DFT results

## amorphous indium-gallium oxide (1:1 In:Ga), O atom (bonded to 3 In; to 3 In and 1 Ga without the defect; 2.26 Å from the defect) at an O vacancy holding one H (charge -1; as H on metal; the missing O was bonded to 3 In and 1 Ga; nearest metals Ga at 1.7 Å, In at 1.8 Å, In at 2.5 Å, Ga at 3.6 Å and Ga at 3.7 Å)
r2SCAN results
remark: such values missed their lab check; a learned potential made the glass; metals trap two of the electrons, and in HSE06 such forms are almost never as stable as charge +1
quadrupole coupling C_Q of ¹⁷O: 3.96 MHz
field-gradient asymmetry η: 0.15